Simulation summary

We ran DFT-r2SCAN on Ga2ZnP4 [C2] and found that its theoretical energy gap is 0.86 eV.
We ran DFT-HSE06 on SrBaSiSe4 [P21] and found that its theoretical energy gap is 3.20 eV.
We ran r2SCAN+rVV10 on InHg2LiTe4 [I-42m] and found that its theoretical energy gap is 0.82 eV.
When BeLiAs [P4/nmm] is calculated with rev-vdW-DF2, the theoretical energy gap is 1.09 eV.